| compound | symmetry | case | method | calculated bandgap [eV] |
|---|---|---|---|---|
| HfRhCuZn(110) | No. 216 | 8.7 Å film | SOGGA | 0.00 |
| YNi$_2$SiP(100) | No. 107 | 7.7 Å film | HSEsol | 0.00 |
| Fe$_2$Pd$_8$Sb(100) | No. 12 | 20.0 Å film | DFT-PBEsol | 0.00 |
| arsenopyrite-type FeAsTe | - | - | hybrid DFT (HSE06) | 1.51 |
| RbLaSe2 | R-3m | (11-20) surface, 4.4 Å film | HSEsol | 3.50 |
| Ge2O3 | R-3 | sheet, 1 layer | GW (G₀W₀@PBEsol) | 6.39 |
| Ti6GaC | R-3 | (11-20) surface, 11.6 Å film | HISS | 0.00 |
| HfSn$_3$S$_4$Se$_4$ | No. 8 | two-dimensional (2D) nanosheet, 2 layers | HSE06+D3 | 1.20 |
| Sc4RuAg3 | P4/mmm | (110) surface, 4.6 Å film | hybrid DFT (HSE06) | 0.00 |
| Ir$_4$Pt$_2$AlCo$_5$ | No. 139 | - | DFT (r2SCAN) | 0.00 |
| PdNiIn$_2$Bi(11$\bar{2}$0) | No. 156 | 8.9 Å film | hybrid DFT (HSE06) | 0.00 |
| LaO$_2$(100) | No. 71 | 11.1 Å film | hybrid DFT (HSE06) | 2.53 |
| Pt$_8$AgAu | No. 10 | - | HISS | 0.00 |
| RuGeSi(001) | No. 129 | 10.7 Å film | rev-vdW-DF2 | 0.00 |
| Pb$_2$CdSeTe$_2$(110) | No. 12 | 4.2 Å film | hybrid DFT (HSE06) | 2.06 |
| Ti2In | Cmcm | - | MS-PBEl | 0.00 |